Calculated properties

Sn2SiSe3S (Cc) by Hartree-Fock (remark: doubtful: it includes the strain energy of another functional's geometry) → total energy minus that of the Cm configuration in which 56% of pairs are unlike 18.17 meV atom⁻¹